{"formula": "tungsten molybdenum sulfide (W3MoS8)", "sg": "Pmm2", "case": "P(S) (site 2 of 4), 1 out of 16", "xc": "PBE+D3(BJ)", "energy of substitution [eV]": 1.82}
{"formula": "B2 AuMg", "case": "Pd(Au), 1 out of 16", "xc": "GGA-PBE", "remark": "doubtful", "energy of substitution [eV]": -0.31}
{"formula": "zirconium cobalt silicide (Zr4Co7Si6)", "sg": "Im-3m", "case": "W(Zr), 1 out of 8", "xc": "SevenNet-l3i5 (machine-learned potential)", "energy of substitution [eV]": 1.93}
{"formula": "hafnium titanium nitride (Hf3TiN4)", "sg": "Pm-3m", "case": "Zr(Ti), 1 out of 4", "xc": "PET-OMat-S (machine-learned potential)", "energy of substitution [eV]": -0.14}
{"formula": "Ga4AlN5", "sg": "R3m", "case": "Cd substituting for Ga (site 2 of 4), 1 in 16", "xc": "GGA-PBEsol", "energy of substitution [eV]": 3.85}
{"formula": "cadmium aluminum selenide", "sg": "I41/amd", "case": "Hg(Cd), 1 out of 4", "xc": "LDA", "energy of substitution [eV]": 0.66}
{"formula": "O3SZn4", "sg": "P-43m", "case": "N(O), 1 out of 12", "xc": "SevenNet-l3i5 (machine-learned potential)", "energy of substitution [eV]": 3.94}
{"formula": "w-aluminum nitride", "case": "Cd(Al), 1 out of 18", "xc": "PET-OMat-S (machine-learned potential)", "energy of substitution [eV]": 5.38}
{"formula": "GeN4SiSn", "sg": "P21/m", "case": "Sb(Sn), 1 out of 4", "xc": "r²SCAN", "energy of substitution [eV]": 2.32}
{"formula": "Sn2GeSiO8", "sg": "C2/m", "case": "Sb substituting for Sn, 1 in 6", "xc": "LDA", "remark": "doubtful", "energy of substitution [eV]": 1.91}
{"formula": "TaMoSe4", "sg": "P-6m2", "case": "Bi substituting for Mo, 1 in 4", "xc": "rev-vdW-DF2", "energy of substitution [eV]": 4.21}
{"formula": "scandium indium nitride (Sc4InN5)", "sg": "C2/m", "case": "O(N) (next to 6 Sc), 1 out of 15", "xc": "GGA-PBE", "remark": "doubtful: it includes the strain energy of another functional's geometry", "energy of substitution [eV]": -2.70}
{"formula": "orthorhombic platinum silicide", "case": "Au(Pt), 1 out of 16", "xc": "SCAN", "remark": "doubtful: it includes the strain energy of another functional's geometry", "energy of substitution [eV]": 2.00}
{"formula": "TiSTe", "case": "Cl substituting for Te in a sheet, 1 in 12", "xc": "GGA-PBEsol", "energy of substitution [eV]": -1.23}
{"formula": "strontium hafnate", "sg": "Pnma", "case": "Sc(Hf), 1 out of 8", "xc": "GGA-PBEsol", "energy of substitution [eV]": 2.86}
{"formula": "rubidium chromium chloride (Rb3Cr2Cl9)", "sg": "P63/mmc", "case": "W(Cr), 1 out of 4", "xc": "PET-OMat-S (machine-learned potential)", "energy of substitution [eV]": 2.03}
{"formula": "half-Heusler CoSbZr", "sg": "F-43m", "case": "Si(Sb), 1 out of 8", "xc": "MACE-MPA-0 (machine-learned potential)", "energy of substitution [eV]": 0.46}
{"formula": "zinc-blende ZnTe", "case": "Li(Zn), 1 out of 16", "xc": "PBE+D3", "remark": "doubtful: it includes the strain energy of another functional's geometry", "energy of substitution [eV]": -0.20}
{"formula": "lutetium tantalum niobium oxide (Lu2TaNbO8)", "sg": "P2", "case": "Br(O) (site 1 of 4), 1 out of 16", "xc": "BLYP", "remark": "doubtful: it includes the strain energy of another functional's geometry", "energy of substitution [eV]": 5.83}
{"formula": "ScTaC2", "sg": "R-3m", "case": "S substituting for C, 1 in 14", "xc": "GGA-PBE", "remark": "doubtful: it includes the strain energy of another functional's geometry", "energy of substitution [eV]": -0.91}
{"formula": "yttrium gallium nitride (YGa2N3)", "sg": "P3m1", "case": "Zn(Ga) (site 2 of 2), 1 out of 8", "xc": "r²SCAN", "energy of substitution [eV]": 2.36}
{"formula": "tantalum molybdenum nitride (TaMoN)", "sg": "P4/nmm", "case": "O(N), 1 out of 8", "xc": "GGA-PBE", "energy of substitution [eV]": -0.77}
{"formula": "strontium titanium ruthenium oxide (Sr2TiRuO6)", "sg": "P4/mmm", "case": "N(O) (next to 2 Ru), 1 out of 24", "xc": "r²SCAN", "energy of substitution [eV]": 2.21}
{"formula": "Al5As3Sb2", "sg": "C2", "case": "Te(Sb), 1 out of 6", "xc": "LDA", "remark": "doubtful: it includes the strain energy of another functional's geometry", "energy of substitution [eV]": 0.26}
{"formula": "indium aluminum oxide (InAlO3)", "sg": "R3c", "case": "Si(Al), 1 out of 8", "xc": "GGA-PBEsol", "energy of substitution [eV]": 2.22}
{"formula": "BiSb3STe5", "sg": "R3m", "case": "As substituting for Te (site 1 of 5), 1 in 20", "xc": "MACE-MPA-0+D3(BJ) (machine-learned potential)", "energy of substitution [eV]": 0.53}
{"formula": "GeSi2", "sg": "P1", "case": "In substituting for Si (site 4 of 8), 1 in 16", "xc": "MACE-MPA-0 (machine-learned potential)", "energy of substitution [eV]": 0.99}
{"formula": "NaSn5 intermetallic", "sg": "P-421m", "case": "Sb(Sn) (9-fold site), 1 out of 20", "xc": "MACE-MPA-0 (machine-learned potential)", "energy of substitution [eV]": -0.05}
{"formula": "hafnium zirconium titanium oxide (HfZrTi2O8)", "sg": "Pmm2", "case": "P(O) (site 4 of 8), 1 out of 16", "xc": "GGA-PBE", "remark": "doubtful", "energy of substitution [eV]": 7.61}
{"formula": "ScAlN2", "sg": "R-3m", "case": "C substituting for N, 1 in 14", "xc": "MACE-MPA-0 (machine-learned potential)", "energy of substitution [eV]": 3.30}
{"formula": "rhombohedral lanthanum aluminate", "case": "Sr(La), 1 out of 8", "xc": "PET-OMAD-S (machine-learned potential)", "energy of substitution [eV]": -0.44}
{"formula": "Pd2In3 intermetallic", "sg": "P-3m1", "case": "Sn(In) (11-fold site), 1 out of 18", "xc": "PET-MAD-S 1.6 (machine-learned potential)", "energy of substitution [eV]": 0.32}